Within r2SCAN+rVV10, the reaction Si-C + H2 → Si-H + H-C of one molecule with one Si-C bond in a-SiOCN containing 11 at.% H (Si$_{40}$O$_{40}$N$_{18}$C$_{10}$H$_{14}$ cell) (at one 1.83 Å bond picked as typical, with the attacked Si bonded to 1 O, 1 N and 2 C, and the leaving C to 4 Si at angles of 105°, 107° and 117° to the bond) (remark: barely checked against measurements; the glass is a bond-switching model; other bonds change too; probably about 0.2 eV too low, to judge by coupled cluster on molecules) is found to have a reaction barrier measured from the free molecule and the empty glass of 3.12 eV and a reaction barrier measured from the molecule's most stable state beside the bond of 3.26 eV.
[B(HO$_{2}$)(OH)$_{3}$]- in aqueous media (tetrahedral, singlet, ligand bound by 1 O, protonated at O; ligand, in any protonation state: peroxide) was studied in ωB97M-V/SMD//B3LYP-D4 with 12 explicit outer waters, where its total IAO charge of the explicit outer hydration shell equals -0.22 e.
The reaction N-AlMe2* + N → N-AlMe(CH2)* + NH (hydrogen abstraction by a radical; following N-H* + AlMe3 → N-AlMe2* + CH4; the grafted Al is bonded to one N and one NH2 of the surface) on AlN(10$\bar{1}$0) with NH$_{2}$ and H coadsorbed on all surface Al and N sites, respectively (one per site) (simulation box cross-sectional area: 0.93 nm2) was studied in transition-state theory on HSE06-D3(BJ)//r2SCAN+rVV10 (remark: not checked against measurements), where its log10 of the gas-surface reaction rate per available site (s⁻¹) at a reactant partial pressure of 1 Torr and 100 °C equals -2.0, its log10 of the gas-surface reaction rate per available site (s⁻¹) at a reactant partial pressure of 1 Torr and 200 °C equals -0.5, its log10 of the gas-surface reaction rate per available site (s⁻¹) at a reactant partial pressure of 1 Torr and 300 °C equals 0.5 and its log10 of the gas-surface reaction rate per available site (s⁻¹) at a reactant partial pressure of 1 Torr and 400 °C equals 1.2.
Within r2SCAN ΔSCF on r2SCAN+rVV10 geometries, a C atom (bonded to 4 F) of intact adsorbed CF4 on hydroxyl-covered monoclinic HfO$_{2}$($\bar{1}$11) with OH densities of 2.3 nm⁻² (terminal) and 2.3 nm⁻² (bridging) (coverage = 0.76/nm2) (remark: not checked against measurements; less sure, as electrons probably drifted into a level that the hole pulls down) is found to have a C 1s binding energy shift relative to C bonded to 4 F in gas-phase CF$_{4}$ of -0.76 eV and a final-state term of ΔBE(C 1s) vs. gas-phase CF$_{4}$ (reference C bonded to 4 F) of -1.35 eV.
A metal with a share of the trapped electrons at an O vacancy (charge 0) in low-density amorphous structure of InGaZnO$_{4}$ at 4.75 grams per cubic centimetre was studied in HSE06 on r2SCAN geometries (remark: such values missed their lab check; a learned potential made the glass; most sites include a lasting rearrangement of the glass), where its ⁶⁷Zn QCC magnitude (C_Q), avg. of 7 sites where the metal is Zn equals 33.7 MHz, its 7-site minimum of the magnitude of C_Q = eQV_zz/h for Zn-67 where the atom in question is Zn equals 13.3 MHz, its maximum magnitude of the ⁶⁷Zn quadrupolar coupling constant C_Q over 7 sites where that atom is Zn equals 47.9 MHz, its 1σ spread in the magnitude of C_Q(⁶⁷Zn) across 7 Zn sites equals 15.8 MHz, its size of the quadrupole coupling C_Q of ⁶⁷Zn (mean over the 4 sites where it's bonded to 2 O) equals 46.3 MHz and its size of the quadrupole coupling C_Q of ⁶⁷Zn (mean over the 3 sites where it's bonded to 3 O) equals 17.0 MHz.
the anatase polymorph of TiO$_{2}$ doped substitutionally with 1 Sr (for Ti) and interstitially with 2 H per 16 formula units (most favorable arrangement found, C2 symmetry, no external stress, a ≤ b in the ideal anatase frame) was studied in GGA-PBEsol (remark: the same calculation in r2SCAN+rVV10 missed its lab check), where its soft phonon frequency for polarization along a equals 250 cm^-1, its ω$_{soft}$ (E ∥ b) equals 250 cm^-1, its c-axis soft-mode frequency equals 281 cm^-1, its ratio of the soft-mode dielectric strength to the ionic permittivity along a equals 0.24, its relative contribution of the soft mode to the lattice dielectric constant along b equals 0.24 and its c-axis soft-mode contribution normalized to the c-axis ionic dielectric constant equals 0.16.
The reaction O-H* + MoOF4 → O-MoOF3* + HF on OH-terminated amorphous TiO$_{2}$ (4.1 OH nm⁻²) (supercell area 1.46 nm², p$_{gas}$ = 10 Pa) was studied in transition-state theory on r2SCAN+rVV10 (remark: this method missed its lab check on sticking probabilities; one patch of a glass that a learned potential made), where its Arrhenius activation energy of the reaction from the adsorbed state at 250 °C equals 0.57 eV, its base-10 logarithm of the Arrhenius A factor for reaction from the adsorbed precursor state in s⁻¹ at 250 °C equals 12.7, its common logarithm of the forward reaction rate coefficient (per second, from the adsorbed state) at 250 °C equals 7.2, its log10(k_−1/s⁻¹) for the reverse step at 250 °C equals 11.4 and its log10 of the reactive sticking probability at 250 °C equals 0.0.
Within ωB97X-D3(BJ), the transition state of the gas-phase ligand exchange Rh(CH2CHCH2)(CO)2 + SiH3N(CH3)2 → Rh(N(CH3)2)(CO)2 + SiH3CH2CHCH2 (singlet-state reaction) is found to have an imag. freq. (abs. value) of 316 cm^-1 and a Σq_Hirshfeld (atoms of reactant 1) of 0.15 e.